DFT results

According to RPBE, the fcc Ag Σ83(735)[11-2] STGB (remark: not checked against measurements) has a W_sep of 0.88 J/m².

At the rev-vdW-DF2 on r²SCAN+rVV10 geometries level, the reaction Si-CH3 + NH3 → Si-NH2 + CH4 of one molecule with one Si-CH3 bond in methylated silica glass (SiCOH) with three Si atoms per methyl group (simulation cell Si30C10O55H30) (representative scissile bond of 1.83 Å, attacked Si center bearing 3 O and 1 C, departing C bearing 3 H and 1 Si, angled 109°, 111° and 112° from that bond) (remark: the same calculation in r2SCAN+rVV10 missed its lab check on reaction energies; the glass is a bond-switching model) shows a reaction energy (relative to the gas-phase molecule and pristine glass, by-product in the gas phase, negative if exothermic) of -0.62 eV.

At the ωB97M-V//ωB97X-D3(BJ) level, the dissociation of Sb(OH)⁺ into Sb and OH⁺ in the gas phase (remark: not checked against measurements) shows an E_diss at 0 K of 8.10 eV.

At the r²SCAN on r²SCAN+rVV10 geometries level, a c-HfO2 (110) slab in vacuum (Fm-3m, 8 cation layers) (36 Å² surface cell, 3 H2O added to each of the top and bottom faces) (remark: not checked against measurements; the film left that phase as it relaxed, and what it became depends on the search; some molecules are loosely bound and turn easily; sensitive to the arrangement of H) shows an absolute difference in E_vac between the top and bottom surfaces of 1.43 eV.

According to r²SCAN on r²SCAN+rVV10 geometries, a surface Cu atom (bonded to 9 Cu, and to Mo of the adsorbate; 0.1 Å above the adsorbate-free surface's top heavy atom) beside the adsorbed product of the step MoO2Cl* → MoO2* + Cl* (earlier: MoO2Cl2 dissociates at its bond to Cl) on pristine copper (111) substrate (1.14 nm⁻² coverage) (remark: the product may have lower forms) has a net Bader charge of the copper atom in the ground state of -0.01 e and a net Bader charge of the core-ionized copper atom, core-hole charge included of 0.48 e.

According to HISS, O vacancy decorated with 2 Cl atoms near the amorphous Al2O3/amorphous InGaZnO4 interface (within non-crystalline InGaZnO4, 0.2 Å from interface no. 1) (remark: one site in one model; a metastable level in HSE06; the glass itself may hold the carrier; the same calculation in HSE06 missed its lab check) has a thermodynamic charge-state transition energy (+2/+1) measured from the valence band top of amorphous InGaZnO4 of 2.57 eV.

According to rev-vdW-DF2, Ru(tmm)(CO) adsorbed on Ru/Si-terminated CsCl-type RuSi(110) (tmm: trimethylenemethane) (remark: this method missed its lab check) has an energy of formation from Ru(s), CH4(g), H2O(g) and H2(g) of 5.13 eV.

At the r²SCAN+rVV10 level, a surface O atom (bonded to Zn and Ga, and to Si of the adsorbate; 0.5 Å below the adsorbate-free surface's top heavy atom) beside intact adsorbed SiH(NMe2)3 on bare amorphous InGaZnO4 (coverage 0.86 per nm²) (remark: one small patch, and a learned potential made the glass; at best metastable, as a reacted form is lower; a bond of the surface opens) shows a d_O-Zn of 2.00 Å, a d_O-Ga of 2.22 Å and an interatomic distance of the O-Si bond (substrate to adsorbate) of 1.70 Å.

At the r²SCAN+rVV10//rev-vdW-DF2 level, the reaction SiCH3* + H* → CH4* + Si* on Si-terminated CoSi2(111) (remark: the same calculation in rev-vdW-DF2 missed its lab check) shows a reaction barrier referenced to the separately adsorbed reactants of 2.56 eV.

According to r²SCAN with HSE06 band edges + a polaron self-interaction correction, a Ru_i center in ferroelectric lithium metatantalate (dopant-favourable growth limit, μ_Ru − μ_Ru(elemental) = 0 eV) (remark: a lower state may be missing; not checked against measurements) has an energy of formation for net charge +1 with the electron chemical potential at the VBM of 0.68 eV.

At the optB88-vdW//rev-vdW-DF2 level, H transfer from adsorbed SiHF to the Mo/Si-terminated tetragonal MoSi2(110) surface to give SiF* and H* (remark: not checked against measurements) shows a reaction energy for separately adsorbed reactants and products of 0.11 eV.

At the r2SCAN level, V_Ga–Ti_Ga in beta-gallia (C2/m) (lowest-energy state along the hop path) (remark: not checked against measurements) shows a lowest principal value of the elastic dipole tensor for q = -2, EF = E_VBM (positive = expansive) of -7.5 eV, a median eigenvalue of Pij for q = -2 and EF = Ev (positive = lattice expansion) of 5.2 eV and a largest principal elastic dipole component, q = -2, Fermi level referenced to and set at the VBM (positive sign for lattice dilation) of 9.6 eV.